| formula | system | method | remark | result |
|---|---|---|---|---|
| isolated slab with 6 metal-atom layers built from bulk P21/c ZrO2 in the (111) orientation | adsorbate-free, 2 Gd substituted for Zr and 1 O removed per 49 Å² cell, Gd at the film center | PBEsol on r2SCAN+rVV10 geometries | not checked against measurements | solution energy (taking up bixbyite Gd2O3 and giving off monoclinic ZrO2) 0.608 eV per Gd; magnitude of the change on doping in the vacuum-level step 0.23 eV |
| a free-standing (111) film of 6 cation layers cut from monoclinic (P21/c) Hf0.5Zr0.5O2 | Hf and Zr in alternate planes, bare, doped with 2 Gd for Hf and 1 O vacancy per 49 Å² cell, dopants in the outermost cation layer | r2SCAN+rVV10 | not checked against measurements | solution energy (taking up bixbyite Gd2O3 and giving off monoclinic HfO2) -0.436 eV per Gd; change on doping in the vacuum-level step (face near the dopants minus far face) -0.34 eV |